Calculated properties

Cd3Ga gate on a-Al2O3 / r2SCAN (remark: a learned potential made the glass) / Φm of the separated electrode 3.903 eV / unrelaxed work of separation 0.534 J/m2
crystalline W3Ta on amorphous HfO2 with 2 O/nm² between them / r2SCAN (remark: a learned potential made the glass) / Φm of the separated electrode 4.709 eV / unrelaxed work of separation 3.973 J/m2
crystalline NbTiC2 gate on a-ZrO2, with 2 O/nm² at the interface / r2SCAN (remark: a learned potential made the glass) / Φm of the separated electrode 5.822 eV / unrelaxed work of separation 3.667 J/m2
CaPb gate on a-HfO2 / r2SCAN (remark: a learned potential made the glass) / Φm of the separated electrode 2.792 eV / unrelaxed work of separation 2.266 J/m2
Sb3Zr gate on a-HfO2 / r2SCAN (remark: a learned potential made the glass) / Φm of the separated electrode 4.155 eV / unrelaxed work of separation 0.876 J/m2
crystalline Tc3Ir on amorphous Al2O3 with 2 O/nm² between them / r2SCAN (remark: a learned potential made the glass) / Φm of the separated electrode 5.263 eV / unrelaxed work of separation 1.942 J/m2
CuTc on amorphous ZrO2 / r2SCAN (remark: a learned potential made the glass) / Φm of the separated electrode 4.178 eV / unrelaxed work of separation 1.604 J/m2
crystalline Ta3MoC4 on amorphous HfSiO4 / r2SCAN (remark: a learned potential made the glass) / Φm of the separated electrode 3.756 eV / unrelaxed work of separation 1.282 J/m2
largely disordered Pb3Nb gate on a-Al2O3, with 2 O/nm² at the interface / r2SCAN (remark: a learned potential made the glass) / Φm of the separated electrode 4.385 eV / unrelaxed work of separation 1.212 J/m2
crystalline HfZrN2 gate on a-Al2O3, with 7 O/nm² at the interface / r2SCAN (remark: a learned potential made the glass) / Φm of the separated electrode 4.595 eV
IrNi gate on a-Al2O3 / r2SCAN (remark: a learned potential made the glass) / Φm of the separated electrode 4.717 eV / unrelaxed work of separation 1.596 J/m2
crystalline HfTaN2 gate on a-ZrO2, with 7 O/nm² at the interface / r2SCAN (remark: a learned potential made the glass) / Φm of the separated electrode 5.608 eV